Relaxed structures from a DFT study of an ordered monolayer of the phosphonic acid C18H39O3P (R-PO(OH)2 → RPO3H* + H*, R = octadecyl, H* on a surface anion) on bare tetragonal SrTiO3(001), SrO-ended

They can include metastable forms, forms that only their symmetry keeps from distorting, and reference structures, such as a clean host or a free molecule. Many lattices were held, and may come from another functional. Learned potentials proposed many of the starting structures, and made any amorphous part.

A slab (54 C, 117 H, 37 O, 3 P, 12 Sr and 8 Ti atoms), relaxed in rev-vdW-DF2 with the first 20 atoms held:
231
Lattice="5.5023 0 0 0 11.0046 0 0 0 54" pbc="T T F"
O 5.495 0.001 1
O 2.754 2.752 1
O 5.495 5.503 1
O 2.754 8.255 1
Sr 2.751 0.003 1.193
Sr 5.499 2.754 1.193
Sr 2.751 5.505 1.193
Sr 5.499 8.256 1.193
Ti 5.501 0.002 2.918
Ti 2.749 2.753 2.918
Ti 5.501 5.505 2.918
Ti 2.749 8.256 2.918
O 4.061 1.313 2.957
O 1.31 1.441 2.95
O 4.188 4.064 2.958
O 1.437 4.192 2.951
O 4.061 6.816 2.957
O 1.31 6.943 2.95
O 4.188 9.567 2.958
O 1.437 9.694 2.951
O 2.732 2.892 4.946
O 0.052 10.957 4.884
Sr 5.489 2.709 4.979
O 0.031 5.462 5.013
Sr 2.728 5.498 4.997
Sr 0.015 8.281 5.003
O 2.688 8.252 4.963
Sr 2.74 10.971 4.973
O 4.006 1.284 6.71
O 1.256 1.54 6.828
Ti 2.781 2.695 6.852
Ti 5.492 5.482 6.932
O 3.967 6.739 6.863
Ti 2.784 8.273 6.871
O 4.268 9.482 6.86
Ti 0.023 0.014 6.97
O 1.542 9.766 7.023
O 4.248 3.999 7.106
O 1.496 4.285 7.097
O 1.244 7.043 7.059
O 5.373 0.118 8.757
O 2.691 2.378 8.882
Sr 2.694 5.631 8.898
O 5.39 5.773 8.985
Sr 0.076 8.391 9.035
O 3.051 8.357 8.992
Sr 0.168 2.657 9.077
Sr 2.825 10.913 9.143
H 3.134 2.991 9.514
H 5.236 5.297 9.828
H 2.642 8.054 9.851
O 3.978 4.049 10.6
O 1.674 7.06 10.74
O 1.292 10.283 11.042
O 1.52 3.996 11.071
O 5.328 1.424 11.267
O 4.248 10.163 11.263
P 2.905 3.644 11.645
H 4.415 9.177 11.553
H 3.99 1.776 11.707
P 0.09 10.972 11.658
O 4.997 7.847 11.769
O 2.999 2.089 11.889
H 0.835 4.976 11.972
P 0.841 7.17 12.03
O 0.52 5.734 12.606
H 2.934 7.572 12.934
H 3.485 5.484 13.016
H 1.974 9.031 12.978
C 3.19 4.443 13.235
C 1.94 7.958 13.231
C 0.065 10.893 13.472
H 5.192 3.653 13.594
H 2.187 0.149 13.835
H 4.608 0.357 13.764
H 2.218 4.481 13.756
H 5.497 9.831 13.765
H 1.264 1.645 13.875
C 4.242 3.786 14.138
C 1.23 0.583 14.179
H 3.9 2.779 14.437
C 1.752 7.727 14.73
H 1.653 6.646 14.937
H 4.716 5.685 15.027
H 3.876 7.813 15.081
H 0.82 8.201 15.096
H 3.063 9.369 15.247
C 4.458 4.666 15.371
C 2.961 8.292 15.483
C 1.128 0.481 15.701
H 1.012 4.16 15.815
H 3.497 4.759 15.917
H 3.253 0.662 16.049
H 0.188 0.961 16.038
H 1.047 10.422 16
H 2.373 2.193 16.145
C 0.036 4.189 16.339
C 2.314 1.122 16.419
H 5.33 3.151 16.662
C 2.928 8.111 16.999
H 0.302 6.141 17.228
H 2.881 7.031 17.245
H 5.066 8.285 17.272
H 2.002 8.562 17.407
H 4.195 9.814 17.414
C 0.14 5.099 17.565
C 4.143 8.741 17.681
C 2.26 0.995 17.941
H 2.222 4.741 18.031
H 4.667 5.101 18.094
H 2.186 10.931 18.222
H 4.394 1.143 18.256
H 1.332 1.471 18.315
H 3.541 2.69 18.343
C 1.242 4.715 18.549
C 3.468 1.624 18.633
H 1.099 3.668 18.879
C 4.146 8.599 19.202
H 1.421 6.678 19.44
H 4.134 7.525 19.474
H 0.777 8.85 19.464
H 3.209 9.028 19.61
H 5.357 10.351 19.588
C 1.293 5.63 19.773
C 5.342 9.279 19.868
C 3.431 1.52 20.156
H 3.382 5.318 20.239
H 0.316 5.594 20.296
H 3.366 0.455 20.455
H 0.065 1.686 20.458
H 2.504 1.996 20.532
H 4.705 3.229 20.524
C 4.641 2.167 20.831
C 2.405 5.277 20.761
H 2.281 4.229 21.096
C 5.346 9.152 21.391
H 2.562 7.246 21.643
H 5.348 8.079 21.669
H 1.973 9.433 21.656
H 4.402 9.57 21.795
H 1.031 10.921 21.773
C 2.446 6.198 21.98
C 1.028 9.851 22.056
C 4.607 2.084 22.356
H 4.539 5.899 22.436
H 1.471 6.153 22.506
H 4.548 1.023 22.668
H 1.24 2.268 22.656
H 3.677 2.559 22.726
H 0.367 3.806 22.711
C 0.31 2.745 23.025
C 3.565 5.858 22.964
H 3.448 4.811 23.305
C 1.029 9.728 23.579
H 3.733 7.83 23.836
H 1.039 8.656 23.861
H 3.154 10.027 23.852
H 2.2 0.503 23.962
H 0.08 10.139 23.979
C 3.612 6.784 24.178
C 2.205 10.439 24.247
C 0.274 2.671 24.55
H 0.2 6.475 24.635
H 2.637 6.747 24.705
H 0.216 1.611 24.867
H 2.408 2.861 24.855
H 4.845 3.146 24.916
H 1.531 4.397 24.908
C 1.475 3.336 25.221
C 4.729 6.441 25.163
H 4.606 5.396 25.508
C 2.201 10.318 25.771
H 4.912 8.416 26.027
H 4.325 10.619 26.046
H 2.21 9.247 26.054
H 3.37 1.095 26.159
H 1.251 10.73 26.167
C 3.375 0.025 26.442
C 4.781 7.372 26.374
C 1.433 3.26 26.747
H 1.366 7.042 26.836
H 3.805 7.346 26.898
H 1.369 2.199 27.059
H 3.565 3.44 27.066
H 0.501 3.737 27.109
H 2.694 4.979 27.124
C 2.633 3.916 27.429
C 0.391 7.024 27.363
H 0.254 5.984 27.716
C 3.37 10.904 27.965
H 5.492 0.205 28.229
H 0.602 9.003 28.211
H 3.38 9.832 28.244
H 2.419 0.31 28.361
H 4.534 1.681 28.359
C 4.545 0.609 28.635
C 0.452 7.965 28.566
C 2.578 3.826 28.953
H 2.531 7.602 29.043
H 4.975 7.958 29.085
H 2.498 2.763 29.252
H 4.709 3.974 29.29
H 1.649 4.311 29.312
H 3.86 5.523 29.365
C 1.553 7.609 29.565
C 3.78 4.457 29.653
H 1.397 6.575 29.93
C 4.558 0.475 30.158
H 1.183 0.772 30.376
H 1.807 9.59 30.381
H 4.568 10.407 30.432
H 0.232 2.247 30.539
H 3.618 0.887 30.576
C 0.248 1.176 30.809
C 1.625 8.566 30.755
C 3.717 4.349 31.178
H 3.698 8.15 31.286
H 0.64 8.595 31.259
H 3.603 3.285 31.461
H 2.803 4.857 31.538
H 0.361 4.412 31.566
H 5.069 6.004 31.617
C 2.706 8.19 31.767
C 4.943 4.939 31.873
H 2.511 7.198 32.207
C 0.285 1.025 32.329
H 2.764 8.92 32.59
H 0.343 10.967 32.619
H 4.878 1.447 32.791
H 1.153 1.542 32.768
H 4.867 4.864 32.97

A slab (54 C, 117 H, 37 O, 3 P, 12 Sr and 8 Ti atoms), relaxed in rev-vdW-DF2 with the first 20 atoms held:
231
Lattice="5.5023 0 0 0 11.0046 0 0 0 54" pbc="T T F"
O 5.495 0.001 1
O 2.754 2.752 1
O 5.495 5.503 1
O 2.754 8.255 1
Sr 2.751 0.003 1.193
Sr 5.499 2.754 1.193
Sr 2.751 5.505 1.193
Sr 5.499 8.256 1.193
Ti 5.501 0.002 2.918
Ti 2.749 2.753 2.918
Ti 5.501 5.505 2.918
Ti 2.749 8.256 2.918
O 4.061 1.313 2.957
O 1.31 1.441 2.95
O 4.188 4.064 2.958
O 1.437 4.192 2.951
O 4.061 6.816 2.957
O 1.31 6.943 2.95
O 4.188 9.567 2.958
O 1.437 9.694 2.951
O 2.729 2.726 4.869
O 0.02 10.956 4.945
Sr 2.74 0.063 4.983
Sr 5.497 2.747 4.997
Sr 2.743 5.452 4.974
O 5.499 5.642 4.964
O 2.762 8.187 5.026
Sr 0.013 8.269 5.023
O 4.135 4.132 6.741
Ti 5.489 0.065 6.846
O 4.089 1.321 6.82
O 1.416 4.203 6.805
O 1.353 1.385 6.86
Ti 5.472 5.452 6.875
Ti 2.761 8.229 6.93
Ti 2.729 2.794 6.985
O 4.191 9.587 6.955
O 1.42 9.676 6.997
O 1.324 6.933 7.107
O 4.091 6.837 7.192
Sr 2.734 0.094 8.764
O 2.817 2.748 8.79
O 0.07 5.064 8.906
Sr 0.07 8.393 8.889
O 5.386 0.214 8.993
O 2.701 8.525 9.023
Sr 2.604 5.417 9.069
H 5.169 5.723 9.521
Sr 5.316 2.687 9.597
H 3.024 8.088 9.839
H 0.109 10.791 9.876
O 4.364 6.835 10.584
O 1.327 6.766 11.031
O 0.628 9.739 11.017
O 3.15 4.212 11.219
O 2.981 10.711 11.21
O 1.371 2.333 11.426
H 3.535 0.922 11.63
P 5.444 6.477 11.635
H 4.389 4.599 11.729
O 3.882 1.916 11.759
H 2.071 7.757 11.817
P 2.655 2.934 11.933
O 5.378 4.935 11.95
P 1.852 9.939 11.91
O 2.447 8.549 12.371
H 5.136 8.38 13.055
H 1.09 0.759 13.246
C 5.135 7.291 13.219
H 4.093 7.024 13.473
C 1.416 10.734 13.473
C 2.558 3.338 13.705
H 2.139 4.36 13.74
H 4.684 3.786 13.891
H 0.536 10.198 13.873
H 3.454 0.208 14.041
H 1.636 7.052 14.01
H 1.806 2.678 14.171
C 0.598 6.854 14.329
H 4.218 2.215 14.53
C 3.894 3.27 14.463
H 0.511 5.764 14.478
C 2.585 10.671 14.462
H 2.908 9.618 14.56
H 0.251 8.652 15.506
C 0.364 7.563 15.67
H 2 1.28 15.802
H 3.579 4.956 15.786
C 2.28 0.211 15.856
C 3.811 3.874 15.867
H 0.444 4.138 16.122
H 4.914 7.219 16.119
H 2.454 7.702 16.172
H 4.37 0.505 16.302
H 1.402 10.69 16.28
H 2.964 3.423 16.421
C 1.525 7.315 16.637
H 5.327 2.607 16.75
C 5.098 3.688 16.674
H 1.678 6.223 16.748
C 3.485 0.036 16.777
H 3.726 9.961 16.853
H 1.167 9.024 17.927
H 4.826 5.374 18.008
C 1.367 7.939 18.025
H 3.08 1.693 18.11
C 5.032 4.288 18.08
C 3.313 0.612 18.178
H 1.664 4.519 18.37
H 3.486 8.171 18.389
H 5.429 0.871 18.521
H 0.48 7.508 18.529
H 4.17 3.851 18.623
H 2.44 0.141 18.673
C 0.803 4.066 18.899
C 2.608 7.726 18.898
C 4.561 0.412 19.035
H 1.018 2.981 18.953
H 2.82 6.641 18.968
H 4.789 10.334 19.1
H 2.281 9.392 20.248
C 0.724 4.635 20.317
H 0.501 5.719 20.266
C 2.502 8.308 20.309
C 4.45 0.989 20.443
H 4.217 2.07 20.382
H 2.855 4.885 20.607
H 4.63 8.557 20.611
H 1.072 1.258 20.735
H 5.37 4.174 20.849
H 1.639 7.85 20.833
H 3.593 0.521 20.968
C 1.999 4.419 21.134
C 3.772 8.095 21.137
H 2.226 3.335 21.179
H 3.997 7.011 21.187
C 0.22 0.787 21.264
H 0.455 10.71 21.313
H 1.684 6.06 22.511
H 3.463 9.74 22.511
H 5.398 2.43 22.634
C 1.916 4.977 22.556
C 3.691 8.657 22.557
C 0.132 1.349 22.681
H 4.046 5.242 22.843
H 0.319 8.922 22.837
H 2.259 1.623 22.956
H 1.064 4.506 23.085
H 2.84 8.189 23.09
H 4.785 0.874 23.212
H 3.428 3.686 23.412
C 3.194 4.768 23.37
H 5.208 7.364 23.405
C 4.973 8.446 23.367
H 1.653 0.062 23.522
C 1.413 1.143 23.486
C 3.109 5.323 24.793
H 2.871 6.404 24.75
C 4.895 8.997 24.792
H 4.655 10.078 24.754
C 1.331 1.691 24.91
H 1.09 2.772 24.873
H 5.237 5.599 25.078
H 1.522 9.277 25.066
H 3.459 1.971 25.183
H 2.26 4.845 25.321
H 4.05 8.517 25.324
H 0.486 1.209 25.439
H 4.629 4.038 25.645
C 4.389 5.119 25.605
H 0.921 7.713 25.631
C 0.678 8.793 25.596
H 2.858 0.405 25.744
C 2.615 1.486 25.712
C 4.301 5.67 27.029
H 4.058 6.75 26.989
C 0.599 9.34 27.022
H 0.354 10.42 26.988
C 2.531 2.029 27.138
H 2.285 3.108 27.105
H 0.926 5.959 27.314
H 2.727 9.632 27.298
H 4.658 2.317 27.417
H 3.456 5.187 27.557
H 5.259 8.855 27.554
H 1.687 1.541 27.665
C 0.081 5.472 27.84
C 1.885 9.141 27.825
C 3.815 1.826 27.942
H 0.328 4.393 27.877
H 2.135 8.062 27.857
H 4.063 0.747 27.97
H 5.24 7.098 29.226
H 1.548 10.761 29.22
H 3.476 3.441 29.342
C 5.49 6.019 29.264
C 1.799 9.682 29.253
C 3.725 2.361 29.371
H 3.924 9.985 29.541
H 2.113 6.316 29.555
H 0.347 2.658 29.659
H 4.646 5.53 29.789
H 0.956 9.192 29.778
H 2.881 1.869 29.892
H 1.519 4.75 30.12
C 1.268 5.828 30.079
H 3.337 8.412 30.094
C 3.082 9.489 30.063
H 5.26 1.082 30.199
C 5.007 2.16 30.178
H 2.721 0.099 31.449
C 1.17 6.381 31.502
H 0.908 7.454 31.452
C 2.985 10.031 31.49
C 4.915 2.688 31.61
H 4.656 3.762 31.581
H 3.308 6.692 31.8
H 5.123 10.347 31.79
H 1.554 2.985 31.903
H 0.332 5.887 32.029
H 2.149 9.531 32.015
H 4.078 2.186 32.131
C 2.458 6.203 32.304
C 4.275 9.852 32.291
C 0.704 2.492 32.404
H 2.711 5.136 32.419
H 4.531 8.785 32.399
H 0.952 1.422 32.5
H 2.373 6.638 33.313
H 4.189 10.28 33.303
H 0.627 2.911 33.42

A slab (54 C, 117 H, 37 O, 3 P, 12 Sr and 8 Ti atoms), relaxed in rev-vdW-DF2 with the first 20 atoms held:
231
Lattice="5.5023 0 0 0 11.0046 0 0 0 54" pbc="T T F"
O 5.495 0.001 1
O 2.754 2.752 1
O 5.495 5.503 1
O 2.754 8.255 1
Sr 2.751 0.003 1.193
Sr 5.499 2.754 1.193
Sr 2.751 5.505 1.193
Sr 5.499 8.256 1.193
Ti 5.501 0.002 2.918
Ti 2.749 2.753 2.918
Ti 5.501 5.505 2.918
Ti 2.749 8.256 2.918
O 4.061 1.313 2.957
O 1.31 1.441 2.95
O 4.188 4.064 2.958
O 1.437 4.192 2.951
O 4.061 6.816 2.957
O 1.31 6.943 2.95
O 4.188 9.567 2.958
O 1.437 9.694 2.951
O 2.759 2.705 4.937
O 5.48 5.546 4.935
Sr 2.779 0 5.001
O 5.432 0.019 4.965
Sr 0.029 2.739 4.978
Sr 2.779 5.491 5.018
Sr 5.498 8.248 5
O 2.78 8.259 4.956
O 4.212 4.029 6.791
O 1.466 9.749 6.804
O 1.271 1.491 6.89
Ti 2.809 2.742 6.875
O 1.438 4.204 6.862
Ti 0.044 5.446 6.877
O 1.226 6.987 6.895
Ti 2.753 8.186 6.894
Ti 0.064 10.979 6.888
O 4.022 1.292 7.028
O 4.014 6.844 6.968
O 4.226 9.563 7.063
O 5.296 5.355 8.845
O 2.689 2.873 8.901
Sr 5.479 8.166 8.927
O 2.415 8.462 8.878
O 0.297 0.099 8.952
Sr 0.136 2.715 8.982
Sr 2.852 10.94 8.974
H 3.135 2.453 9.703
H 0.27 5.736 9.656
H 2.832 7.988 9.659
H 5.469 10.834 9.846
Sr 2.934 5.253 9.851
O 4.091 1.744 10.761
O 3.756 7.36 10.769
O 4.517 9.71 10.834
O 1.107 3.85 11.044
O 0.895 6.305 10.967
O 2.109 0.392 11.439
P 3.85 8.601 11.669
O 4.389 4.847 11.773
P 0.387 5.055 11.768
H 2.182 10.027 11.877
P 3.198 1.359 11.965
H 1.886 3.109 11.971
O 2.388 9.015 12.097
O 2.524 2.602 12.631
H 0.238 7.849 12.875
H 4.878 0.044 13.116
C 4.768 8.264 13.187
H 2.167 4.959 13.337
C 4.085 0.747 13.41
C 1.078 5.114 13.443
H 4.988 9.244 13.643
H 4.579 1.64 13.827
H 0.938 6.126 13.849
H 3.96 6.349 13.8
H 0.514 3.073 13.856
H 2.726 10.19 14.063
C 4.029 7.377 14.197
H 2.987 7.734 14.304
C 3.067 0.172 14.414
H 2.169 0.817 14.419
C 0.463 4.052 14.36
H 4.89 4.269 14.502
H 0.24 7.047 15.51
H 2.219 3.65 15.56
C 4.685 7.365 15.585
C 1.156 3.923 15.718
C 3.562 0.038 15.852
H 4.558 10.557 15.875
H 4.712 8.394 15.991
H 0.534 1.889 16.083
H 3.913 5.424 16.127
H 1.159 4.9 16.239
H 2.453 9.226 16.216
H 3.699 1.039 16.301
C 0.469 2.872 16.589
H 4.889 3.11 16.639
C 3.941 6.445 16.552
H 2.881 6.768 16.61
H 1.572 10.7 16.623
C 2.572 10.225 16.682
H 0.081 6.08 17.925
H 2.069 2.435 17.993
C 1.003 2.737 18.016
C 4.515 6.375 17.968
C 2.965 10.051 18.145
H 4.006 9.675 18.204
H 0.249 0.735 18.341
H 3.784 4.381 18.352
H 4.494 7.378 18.436
H 2.048 8.108 18.387
H 0.976 3.724 18.517
H 2.972 0.032 18.651
C 0.194 1.726 18.832
H 4.626 2.016 18.796
C 3.741 5.379 18.831
H 2.668 5.661 18.828
H 0.997 9.457 18.827
C 2.042 9.093 18.895
C 0.616 1.587 20.295
H 5.283 4.967 20.301
C 4.213 5.255 20.28
H 1.68 1.282 20.35
H 3.481 8.586 20.427
C 2.422 8.908 20.362
H 3.464 3.246 20.559
H 1.606 6.917 20.579
H 5.323 10.596 20.558
H 0.558 2.575 20.793
H 4.154 6.242 20.779
H 2.373 9.885 20.882
H 4.193 0.879 20.98
H 2.317 4.512 21.002
H 0.481 8.207 21.013
C 5.257 0.578 21.057
C 3.388 4.231 21.061
C 1.543 7.896 21.092
C 0.123 0.421 22.533
C 3.781 4.079 22.53
H 1.187 0.123 22.618
H 4.848 3.789 22.601
H 2.979 7.429 22.64
C 1.914 7.725 22.563
H 3.012 2.07 22.76
H 1.137 5.718 22.78
H 4.835 9.422 22.752
H 0.044 1.402 23.04
H 3.7 5.06 23.039
H 1.836 8.703 23.078
H 1.855 3.336 23.176
H 5.486 6.987 23.201
H 3.688 10.698 23.168
C 2.923 3.05 23.267
C 1.05 6.697 23.29
C 4.753 10.402 23.261
C 3.275 2.89 24.745
C 5.101 10.234 24.74
H 4.341 2.6 24.84
C 1.409 6.536 24.765
H 0.663 9.941 24.836
H 2.476 6.249 24.854
H 4.317 8.226 24.943
H 2.496 0.881 24.956
H 0.638 4.525 24.98
H 5.012 0.207 25.253
H 3.184 3.87 25.254
H 1.318 7.515 25.275
H 1.339 2.15 25.366
H 4.981 5.79 25.396
H 3.161 9.496 25.356
C 2.404 1.861 25.465
C 0.546 5.504 25.489
C 4.226 9.204 25.455
C 2.747 1.697 26.945
C 4.569 9.036 26.935
H 3.812 1.405 27.044
C 0.899 5.345 26.966
H 0.132 8.744 27.033
H 1.966 5.058 27.059
H 3.784 7.028 27.14
H 0.125 3.335 27.181
H 1.959 10.696 27.152
H 4.479 10.014 27.447
H 2.657 2.677 27.455
H 0.807 6.325 27.475
H 0.809 0.964 27.571
H 4.47 4.602 27.598
H 2.632 8.299 27.561
C 1.873 0.67 27.664
C 0.034 4.314 27.69
C 3.697 8.006 27.653
C 2.225 0.502 29.142
C 4.052 7.838 29.13
H 3.288 0.203 29.232
C 0.389 4.154 29.167
H 5.116 7.54 29.218
H 1.454 3.858 29.257
H 5.097 2.153 29.391
H 3.257 5.835 29.35
H 1.424 9.506 29.353
H 3.972 8.818 29.64
H 2.145 1.482 29.652
H 0.309 5.137 29.672
H 3.956 3.433 29.809
H 2.115 7.114 29.772
H 0.286 10.787 29.781
C 5.02 3.135 29.898
C 3.179 6.816 29.859
C 1.349 10.485 29.866
C 3.54 6.649 31.336
C 1.709 10.31 31.342
C 5.379 2.972 31.375
H 4.6 6.343 31.416
H 2.769 10.002 31.421
H 0.937 2.666 31.456
H 4.551 0.967 31.613
H 2.713 4.644 31.573
H 0.878 8.306 31.567
H 3.47 7.63 31.842
H 1.641 0.284 31.853
H 5.307 3.953 31.879
H 1.598 5.945 32.04
H 5.268 9.606 32.04
C 4.493 1.956 32.095
H 3.436 2.269 32.075
C 2.656 5.633 32.057
C 0.822 9.292 32.057
H 2.952 5.509 33.111
H 1.117 9.161 33.11
H 4.787 1.834 33.15

A slab (54 C, 117 H, 37 O, 3 P, 12 Sr and 8 Ti atoms), relaxed in rev-vdW-DF2 with the first 20 atoms held:
231
Lattice="5.5023 0 0 0 11.0046 0 0 0 54" pbc="T T F"
O 5.495 0.001 1
O 2.754 2.752 1
O 5.495 5.503 1
O 2.754 8.255 1
Sr 2.751 0.003 1.193
Sr 5.499 2.754 1.193
Sr 2.751 5.505 1.193
Sr 5.499 8.256 1.193
Ti 5.501 0.002 2.918
Ti 2.749 2.753 2.918
Ti 5.501 5.505 2.918
Ti 2.749 8.256 2.918
O 4.061 1.313 2.957
O 1.31 1.441 2.95
O 4.188 4.064 2.958
O 1.437 4.192 2.951
O 4.061 6.816 2.957
O 1.31 6.943 2.95
O 4.188 9.567 2.958
O 1.437 9.694 2.951
O 0.045 5.412 4.926
O 2.7 8.309 4.892
O 0.078 0.028 4.987
O 2.657 2.734 4.994
Sr 5.495 2.766 4.992
Sr 2.761 5.536 4.968
Sr 0.027 8.27 4.974
Sr 2.739 10.966 5.013
O 4.279 6.997 6.724
Ti 5.488 5.51 6.845
O 1.507 6.707 6.847
O 4.262 1.519 6.885
Ti 2.748 2.751 6.914
O 3.966 4.263 6.897
O 4.004 9.784 6.886
Ti 5.479 10.969 6.882
Ti 2.755 8.169 6.969
O 1.225 9.512 7.036
O 1.186 3.974 7.081
O 1.504 1.239 7.167
O 2.879 8.138 8.763
Sr 5.489 2.641 8.911
O 5.307 5.809 8.867
O 2.999 2.899 8.95
Sr 2.691 10.738 8.992
O 5.204 10.943 9.044
Sr 5.457 8.299 9.096
Sr 2.758 5.505 9.185
H 0.188 5.246 9.591
H 2.519 2.455 9.695
H 0.156 0.145 9.893
O 1.492 1.403 10.607
O 0.836 4.295 10.767
O 1.428 9.352 10.973
O 3.859 4.416 11.246
O 2.318 6.976 11.247
O 3.945 9.027 11.156
H 3.949 10.007 11.483
P 2.494 8.451 11.598
H 0.866 6.623 11.694
O 3.51 0.469 11.789
P 5.253 4.776 11.753
O 5.384 6.363 11.858
P 2.218 1.267 11.977
H 3.029 3.371 12.012
O 2.539 2.681 12.603
H 0.047 1.06 12.835
H 0.884 10.541 12.901
C 1.006 0.604 13.142
H 5.278 3.062 13.384
C 5.408 4.155 13.436
C 2.653 8.558 13.405
H 3.595 8.013 13.605
H 2.835 9.613 13.675
H 0.929 4.339 13.804
H 3.367 4.804 13.836
H 1.419 6.882 13.983
H 0.552 8.419 13.959
C 1.519 7.953 14.232
C 4.339 4.767 14.36
C 1.227 0.823 14.642
H 4.605 5.812 14.597
H 1.378 1.898 14.85
H 2.148 0.312 14.984
H 4.608 0.799 15.042
H 5.383 10.232 15.218
C 0.018 0.305 15.43
H 3.963 2.9 15.355
C 4.181 3.947 15.639
C 1.753 8.097 15.738
H 2.114 4.455 16.022
H 2.712 7.61 16.006
H 1.871 9.166 15.999
H 5.144 3.925 16.188
H 5.16 7.926 16.224
H 0.551 6.405 16.337
C 3.076 4.44 16.573
C 0.619 7.488 16.559
C 0.099 0.512 16.943
H 3.274 5.486 16.877
H 0.181 1.595 17.167
H 1.026 0.046 17.333
H 3.468 0.388 17.275
H 4.312 9.852 17.437
H 2.757 2.513 17.492
C 4.392 10.931 17.674
C 2.94 3.557 17.813
C 0.751 7.676 18.069
H 0.863 3.981 18.248
H 0.832 8.755 18.307
H 3.908 3.542 18.354
H 1.695 7.215 18.42
H 4.134 7.53 18.455
H 4.997 5.992 18.573
C 1.836 3.982 18.779
C 5.072 7.068 18.824
H 2.007 5.026 19.105
C 4.427 0.106 19.193
H 4.461 1.186 19.438
H 2.296 10.893 19.497
H 3.202 9.386 19.648
H 5.366 10.676 19.591
H 1.585 2.028 19.671
C 3.234 10.464 19.899
C 1.744 3.073 20.005
C 5.14 7.219 20.342
H 2.719 3.077 20.534
H 5.165 3.442 20.461
H 5.208 8.291 20.611
H 0.57 6.752 20.717
H 3.009 7.061 20.665
H 3.87 5.519 20.753
C 0.639 3.46 20.985
C 3.937 6.587 21.042
H 0.789 4.505 21.318
C 3.252 10.628 21.419
H 3.255 0.702 21.674
H 1.126 10.354 21.71
H 4.199 10.216 21.821
H 0.435 1.496 21.869
H 2.069 8.869 21.854
C 2.073 9.945 22.113
C 0.572 2.542 22.206
C 3.974 6.691 22.565
H 1.547 2.567 22.734
H 3.986 2.869 22.661
H 2.706 4.976 22.927
H 4.903 6.218 22.941
H 1.839 6.516 22.859
H 4.035 7.756 22.864
C 4.961 2.905 23.187
C 2.766 6.039 23.235
H 5.091 3.954 23.519
C 2.079 10.099 23.634
H 2.065 0.171 23.896
H 5.459 9.79 23.912
H 3.031 9.699 24.038
H 4.784 0.941 24.073
H 0.922 8.318 24.052
C 0.908 9.393 24.318
C 4.909 1.989 24.408
C 2.792 6.12 24.76
H 0.382 2.027 24.935
H 2.818 2.302 24.863
H 0.656 5.938 25.047
H 1.527 4.399 25.108
H 3.72 5.643 25.134
H 2.851 7.181 25.073
C 3.793 2.341 25.39
C 1.583 5.46 25.421
H 3.916 3.389 25.726
C 0.906 9.539 25.839
H 4.287 9.207 26.106
H 0.877 10.614 26.106
H 5.266 7.745 26.243
H 1.86 9.148 26.246
H 3.617 0.373 26.269
C 5.241 8.818 26.514
C 3.743 1.42 26.608
C 1.612 5.536 26.947
H 4.718 1.456 27.134
H 1.654 1.747 27.062
H 4.98 5.356 27.248
H 0.346 3.816 27.309
H 2.541 5.059 27.317
H 1.674 6.596 27.261
C 2.628 1.77 27.592
C 0.407 4.878 27.617
H 2.76 2.812 27.941
C 5.231 8.957 28.036
H 3.111 8.619 28.285
H 5.199 10.031 28.306
H 4.092 7.159 28.428
H 0.682 8.568 28.445
H 2.422 10.798 28.445
C 4.062 8.231 28.701
C 2.566 0.833 28.797
C 0.452 4.965 29.142
H 3.544 0.845 29.32
H 0.485 1.195 29.264
H 0.532 6.028 29.443
H 1.378 4.479 29.506
H 3.821 4.818 29.466
H 4.669 3.269 29.552
C 1.46 1.187 29.791
C 4.747 4.336 29.836
H 1.614 2.22 30.159
C 4.032 8.368 30.224
H 1.907 8.048 30.43
H 4.005 9.44 30.496
H 2.871 6.582 30.587
H 1.201 10.209 30.601
H 4.974 7.969 30.651
C 2.843 7.651 30.865
C 1.381 0.228 30.978
C 4.806 4.452 31.36
H 2.363 0.198 31.487
H 4.807 0.643 31.5
H 4.929 5.517 31.637
H 0.211 3.937 31.726
H 2.658 4.414 31.744
H 3.435 2.814 31.805
C 0.295 0.603 31.985
C 3.571 3.88 32.055
H 0.487 1.595 32.426
C 2.798 7.789 32.385
H 2.725 8.848 32.684
H 1.933 7.257 32.815
H 3.709 7.375 32.849
H 0.233 10.878 32.808
H 3.647 3.96 33.152

A slab (18 C, 39 H, 17 O, 1 P, 6 Sr and 4 Ti atoms), relaxed in rev-vdW-DF2 with the first 10 atoms held:
85
Lattice="5.5023 0 0 0 5.5023 0 0 0 54" pbc="T T F"
O 5.495 0.001 1
O 2.754 2.752 1
Sr 2.751 0.003 1.193
Sr 5.499 2.754 1.193
Ti 5.501 0.002 2.918
Ti 2.749 2.753 2.918
O 4.061 1.313 2.957
O 1.31 1.441 2.95
O 4.188 4.064 2.957
O 1.437 4.192 2.951
O 5.477 0.026 4.945
O 2.78 2.71 4.947
Sr 2.747 0.019 4.961
Sr 5.489 2.763 5.057
O 1.379 4.109 6.83
Ti 5.496 0.04 6.874
O 1.443 1.305 6.863
Ti 2.732 2.805 6.873
O 4.077 4.166 6.856
O 4.154 1.379 7.003
Sr 2.755 0.036 8.647
O 2.567 2.886 9.008
O 0.131 5.273 8.952
H 5.369 0.535 9.53
H 3.326 2.569 9.561
Sr 0.661 3.481 10.635
O 4.445 1.57 10.69
O 2.443 0.039 11.124
P 3.805 0.525 11.688
O 4.752 4.864 11.979
H 2.705 3.234 12.435
H 1.472 2.037 13.028
C 3.529 1.411 13.247
C 2.459 2.505 13.233
H 4.502 1.855 13.529
H 1.299 4.975 13.831
H 3.296 0.657 14.018
C 2.415 3.26 14.564
H 0.305 3.758 14.619
H 3.387 3.776 14.693
C 1.282 4.276 14.689
H 0.24 1.277 15.323
H 2.347 2.53 15.394
C 1.353 5.056 16.003
H 2.33 0.075 16.064
H 4.755 0.057 16.133
C 0.232 0.575 16.178
H 4.674 3.064 16.796
H 1.342 4.346 16.853
C 0.329 1.367 17.481
H 1.301 1.9 17.513
H 3.727 1.843 17.651
C 4.698 2.377 17.663
H 0.341 0.668 18.339
H 3.633 4.877 18.273
C 4.811 3.191 18.952
H 0.277 3.732 18.958
H 2.706 3.652 19.147
C 3.674 4.194 19.144
H 2.593 1.183 19.765
H 4.846 2.504 19.82
H 4.76 0.061 20.418
C 3.798 5.013 20.428
C 2.653 0.502 20.636
H 1.692 5.453 20.655
H 1.563 2.987 21.268
H 3.853 4.328 21.296
C 2.79 1.325 21.917
H 3.747 1.883 21.892
C 1.64 2.307 22.139
H 0.684 1.748 22.171
H 2.861 0.641 22.785
H 0.531 4.779 22.774
C 1.785 3.135 23.416
H 2.735 3.704 23.376
C 0.627 4.105 23.648
H 5.18 3.536 23.697
H 4.985 1.083 24.285
H 1.875 2.456 24.287
H 1.719 0.017 24.862
C 0.776 4.944 24.917
C 5.106 0.398 25.141
H 4.161 5.344 25.254
H 0.879 4.27 25.788
H 5.245 1.012 26.045
